When the band of the Si-O stretch of OH bonded to Si (mixed with the motion of the slab's own bonds; the 2nd highest in wavenumber of 3 such; 2 modes per cell) at the reacting site after the step O-H* + HfCl4 → O-HfCl3* + HCl on amorphous SiO2 with 4.1 OH per nm² (1.5 nm² cell) is calculated with r2SCAN+rVV10 (remark: not checked against measurements; one small patch, and a learned potential made the glass; the product may have lower forms), the IR intensity per cell with the field normal to the surface is 43 km/mol.